Simulation summary

Calculations on the (010) surface of Na2TiNi2S4 [C2/m] (3.5 Å film) with r2SCAN meta-GGA yield an ionization potential (IP) of 4.6 eV.